Compound	Space group	Case	Functional	Remark	Result
the reaction Ti(CH3CH(CH3)O)3(NH)* → Ti(CH3CH(CH3)O)2(NH)* + CH3CH(CH3)O* on N/Ti-terminated TiN(100)	-	-	optB88-vdW//rev-vdW-DF2	the same calculation in rev-vdW-DF2 missed its lab check	energy barrier for the surface reaction from the adsorbed initial state 1.33 eV
orthorhombic Hf0.5Zr0.5O2 film between (001)-oriented tungsten electrodes, with 6.0 extra oxygen atoms per square nanometer	-	O atom (bonded to 1 Al at 1.80 Å, 1 W at 2.01 Å and 1 Zr at 2.20 Å; bonded to the added Al; 1.9 Å into the orthorhombic Hf0.5Zr0.5O2 from the electrode's outer plane that the polarization points towards) at Al on Zr's site (3.1 Å into the orthorhombic Hf0.5Zr0.5O2 from the electrode's outer plane that the polarization points towards) in a stack	r2SCAN ΔSCF	atoms' shifts narrowly missed their lab check; one small model of the interface; the stack has a lower, rebuilt form	O 1s BE shift vs. the same atom without the defect -0.78 eV
nitrogen incorporated in place of oxygen in an amorphous oxide of In, Ga and Zn in the atomic ratio 1:2:1	-	charge +1, as N bonded to an O, with O bonded to Ga at 1.88 Å, Zn at 2.08 Å, and N bonded to Zn at 1.96 Å, Ga at 1.96 Å, In at 2.38 Å	DFT (r2SCAN)	a learned potential made the glass	d(O–N) 1.545 Å; highest harmonic vibrational frequency of the defect atoms (host fixed) 751 cm⁻¹; Bader effective charge of that O -0.94 e; Bader effective charge of that N -0.88 e
rutile TiO2 with 1 Ti replaced by Sn in a supercell of 8 formula units	-	(110) film clamped to the lattice of MoO2, space group Cm	r2SCAN+rVV10	not checked against measurements	⟨Ti–X⟩ bond length 1.916 Å; minimum bond length around Ti 1.812 Å; ECoN(Ti) 5.5; maximum Ti displacement from the ideal position 0.30 Å; ⟨Sn–X⟩ bond length 2.030 Å; minimum bond length around Sn 2.000 Å
one Ga atom on free-standing monolayer 1T-PtS2 with one S vacancy in the upper face	-	-	RPBE on r2SCAN+rVV10 geometries	not checked against measurements; a lower state that displaces an atom of the sheet isn't counted	activation energy for penetration of the sheet from its lowest-energy site 1.62 eV
2H-WSe2	P63/mmc	Pb on W's site	r2SCAN+rVV10 with HSE06 band edges	spin-orbit coupling matters here, and is left out; a charge may not be stable	(1+/0) thermodynamic transition level above the valence band edge 0.08 eV; (1+/0) thermodynamic transition level below the conduction band edge 1.42 eV
perovskite CaTiO3 with 2 Sn for Ti in 8 formula units	-	one quasi-random cell, stress-free	DFT (LDA)	not checked against measurements	energy measured from the phase-separated perovskites 0.75 CaTiO3 + 0.25 CaSnO3 34.7 meV per formula unit
gas-phase reaction e + HNO → NH + O⁺ + 2e	-	-	PBE0-D3(BJ)//ωB97X-D3(BJ)	not checked against measurements	minimum energy thermochemically required for the reaction at 0 K 18.75 eV
fully strained (unrelaxed in-plane) epitaxial V layer on Cu(110)	-	-	DFT (PBEsol)	the same calculation in r2SCAN+rVV10 missed its lab check on wetting; the program warned about an electronic state	cohesive energy per atom of the first monolayer on the substrate, including film–substrate bonding, vs. free atoms (positive = bound) 4.86 eV
non-crystalline SiBCN with 8 atom % H (represented by Si28B24N54C8H10)	-	reaction B-C + H2O → B-OH + H-C of one molecule with one B-C bond, at one 1.6 Å bond picked as typical, with the attacked B bonded to 2 N and 1 C, and the leaving C to 4 B at angles of 108°, 118° and 119° to the bond	r2SCAN+rVV10	this method missed its lab check on reaction energies; the glass is a bond-switching model; this glass's gap and easiest reactions may be those of defects	energy of reaction from the separated gas molecule and glass, negative when energetically favored 0.37 eV
amorphous Ga2O3	-	O atom (bonded to 3 Ga at 1.87 to 1.93 Å) (the lower in coupling of 2 such), defect-free, quenched sample 4	DFT (r2SCAN)	such values missed their lab check; a learned potential made the glass	oxygen-17 quadrupolar coupling C_Q 3.87 MHz; asymmetry ηQ of the quadrupole coupling tensor 0.76
monoclinic HfO2	-	Nb atom occupying a Hf lattice site (Nb_Hf), charge +1, no free-carrier scattering, 1e20 defects/cm³, averaged over directions	r2SCAN + T-matrix and Boltzmann transport	this method missed its lab check on dopants that give free carriers; the defect's scattering is probably a little low; the host's anharmonic force constants fit less well than usual	lattice contribution to the thermal conductivity at 200 K 19.9 W/m-K; lattice contribution to the thermal conductivity at 400 K 9.18 W/m-K; lattice contribution to the thermal conductivity at 600 K 6.18 W/m-K
bare amorphous InGaZnO4	-	etch step SF4(g) → F (on 1 Ga) + SF3 (on 1 O) (SF4 breaking its S-F bond), 1.16 nm² cell	r2SCAN+rVV10	one patch of a glass that a learned potential made	calculated electronic band gap of the thin slab prior to the step, with surface states included 1.92 eV; calculated E_gap (thin slab, incl. surface states, products adsorbed) 1.98 eV
a single Ru adatom on Cu(100) with Ta in a quarter of its top layer	-	-	RPBE	the same calculation in r2SCAN+rVV10 missed its lab check on metal adatoms; the adatom is metastable, as it's lower once it enters or rearranges the surface; the adatom is partly embedded, or the surface buckles under it; the added element's arrangement is assumed	adatom adsorption energy E_ads (gas-phase atom as zero, negative if bound) -6.151 eV
interstitial H in amorphous Ga-Zn oxide (Ga:Zn = 1:2)	-	-	DD-PBE0	a learned potential made the glass; not checked against measurements; some of its traps are shallow in r2SCAN, and may ionise in a larger cell	site-to-site variation (standard deviation) of the +1/-1 defect level 0.16 eV; standard deviation of the (+1/-1) charge transition level over sites, after any downhill hop in each charge state 0.17 eV
BiScO3 perovskite	-	stress-free, space group R3c, pseudocubic axes a ≤ b ≤ c, single domain at 0 K and fixed strain	DFT (PBEsol)	not checked against measurements; the cell is polar, so this may be a frozen ferroelectric's response	lowest principal value of the static dielectric constant κ 29.0; middle eigenvalue of the static dielectric tensor 48.0; maximum static dielectric eigenvalue ε_max 48.4
gaseous NiClBr⁻	-	doublet, anion of: bromochloronickel	ωB97X-D3(BJ)	-	Hirshfeld charge on Ni -0.08 e; Hirshfeld charge on Cl -0.46 e; Hirshfeld charge on Br -0.46 e; Ni Hirshfeld spin population 0.95; Cl Hirshfeld spin population 0.03; Br Hirshfeld spin population 0.02
atomic O/Cu2O(111), clean surface	-	coverage 0.81 per nm²	r2SCAN+rVV10	the gap nearly closes, so it's sensitive to the cell and method; the surface is metastable, as it has a lower form; a bond of the surface opens	net atoms-in-molecules (Bader) charge on the adsorbate -1.00 e; vacuum energy level shift on adsorption 0.24 eV; absolute Hirshfeld spin moment of the adsorbate 0.22 μB
bixbyite In2O3	-	Mg atom occupying an In lattice site (Mg_In), C2-symmetric In site, charge +1	DFT (r2SCAN)	-	Mg off-site displacement Δr 0.22 Å
CCCH2CH(O)O* → CCCHCH(O)O* + H* on W(110)	-	-	rev-vdW-DF2	this method missed its lab check	energy barrier for the surface reaction from the adsorbed initial state 0.99 eV
gaseous Ru(CO)4(PMe3)⁻	-	doublet, anion of: tetracarbonyl(trimethylphosphine)ruthenium	ωB97X-D3(BJ)	the ion is at best metastable	Hirshfeld charge on Ru 0.09 e; minimum Hirshfeld fragment charge of one carbonyl ligand -0.39 e; maximum Hirshfeld partial charge among the CO ligands -0.22 e; Hirshfeld charge on the trimethylphosphine ligand 0.03 e; Ru Hirshfeld spin population 0.19; lowest net spin Nα − Nβ on one CO ligand (Hirshfeld partitioning) 0.03
amorphous Ta2O5 surface with an OH density of 4.7 nm⁻²	-	reaction O-H* + Ru(acac)2(CO)2 → O-Ru(acac)(CO)2* + Hacac (Ru(acac)2(CO)2 = bis(acetylacetonato)dicarbonylruthenium), 1.27 nm² cell, gas at 10 Pa	transition-state theory on r2SCAN+rVV10	this method missed its lab check on sticking probabilities; crowded by its periodic images; one patch of a glass that a learned potential made; the saddle may be that of another motion; the slab has a lower form	Arrhenius activation energy for reaction from the adsorbed state (250 °C) 1.40 eV; log10 of the pre-exponential factor for the reaction from the adsorbed state in s⁻¹ at 250 °C 13.5; lg(k/s⁻¹) for the reaction starting from the adsorbed state, 250 °C 0.0; log10 of the back-reaction rate constant in s⁻¹ at 250 °C 10.4; log10 of the reactive sticking probability at 250 °C -5.6
the first transition state in the aqueous cleavage of the Si-O bond of Si(OH)3-OH by HF with acetic acid	-	3 further explicit waters, etchant at 1 mol/L, its parts already together, associative path; at this point: Si-F forms	B3LYP-D4/C-PCM	-	Si-O bond distance (bond to the leaving group) 1.651 Å; imaginary frequency magnitude 184 cm⁻¹; internuclear distance of the nascent Si–F bond 2.224 Å; attack angle relative to the bond to the leaving group 81 °
an isolated pair of neutral Ar and Rh atoms	-	lowest electronic state found, head-on collision, by centre-of-mass energy	scalar-relativistic CCSD(T)	not checked against measurements	minimum approach distance at an energy of 1 eV 2.056 Å; minimum approach distance at an energy of 3 eV 1.822 Å; minimum approach distance at an energy of 10 eV 1.566 Å; minimum approach distance at an energy of 30 eV 1.306 Å; minimum approach distance at an energy of 100 eV 1.026 Å; minimum approach distance at an energy of 300 eV 0.802 Å